Computed values

compound & symmetry & method & formation energy [eV/atom] \\
\hline
KNd3Te4 & P63/mmc & r2SCAN+rVV10 & -1.68 \\